DFT results

| Formula | Space group | Theory | Onset of direct absorption at 1 per μm [eV] | Calculated onset above band gap [eV] | Onset of direct absorption at 10 per μm [eV] | Direct absorption at 589 nm [per μm] | Efficiency of an ideal solar cell 0.5 μm thick by direct absorption [%] |
|---|---|---|---|---|---|---|---|
| lead indium tantalate (Pb2InTaO6) | C2/m, no. 12 | r2SCAN shifted to the HSE06 gap + spin-orbit coupling | 3.22 | 0.18 | 4.04 | 0.00 | 2.5 |
| Na6Be8O11 | P-1 | r2SCAN shifted to the HSE06 gap | 5.70 | 0.36 | 6.71 | 0.00 | 0.0 |
| C4H12GaNO | P21/c, no. 14 | r2SCAN+rVV10 shifted to the HSE06 gap | 6.22 | 0.22 | 7.19 | 0.00 | 0.0 |
| KLaCdBr6 | P-31c, no. 163 | r2SCAN+rVV10 shifted to the HSE06 gap | 4.82 | 0.06 | 5.08 | 0.00 | 0.0 |
| LiCa4F10 | C2/m | r2SCAN shifted to the HSE06 gap | 3.76 | 0.02 | 3.99 | 0.00 | 0.4 |
| Ac2Mn2O3Se2 | I4/mmm, no. 139 | r2SCAN shifted to the HSE06 gap | 3.36 | 0.68 | 3.61 | 0.00 | 1.5 |
| LiBaTiF6 | C2/c | r2SCAN+U shifted to the HSE06 gap | 8.06 | 4.71 | 8.29 | 0.00 | 0.1 |
| AgMgAlCl6 | P-31c, no. 163 | r2SCAN shifted to the HSE06 gap | 5.31 | 0.65 | 5.96 | 0.00 | 0.0 |
| C22H26N4O2S2 | P-1, no. 2 | r2SCAN+rVV10 shifted to the HSE06 gap | 3.90 | 0.24 | 4.13 | 0.00 | 0.2 |
| PdSn(BO3)2 | P-1, no. 2 | r2SCAN shifted to the HSE06 gap | 3.29 | 0.21 | 5.01 | 0.00 | 2.0 |
| LiBF4·H2O | Pnna, no. 52 | r2SCAN shifted to the HSE06 gap | 9.66 | 0.24 | 11.19 | 0.00 | 0.0 |
| MnOF | C2/m, no. 12 | r2SCAN+U shifted to the HSE06 gap | 3.50 | 0.47 | 4.49 | 0.00 | 1.1 |
| YAg(CO3)2 | C2/c, no. 15 | r2SCAN shifted to the HSE06 gap | 5.62 | 0.66 | 7.00 | 0.00 | 0.0 |
| C3H5KN4O3S | P21/c, no. 14 | r2SCAN+rVV10 shifted to the HSE06 gap | 6.67 | 0.75 | 6.87 | 0.00 | 0.0 |
| Sr2ScInS5 | Cmc21 | r2SCAN shifted to the HSE06 gap | 3.22 | 0.39 | 3.83 | 0.00 | 2.6 |
| Ra2AtBrF2 | P4mm | r2SCAN shifted to the HSE06 gap + spin-orbit coupling | 4.10 | 0.15 | 5.09 | 0.00 | 0.0 |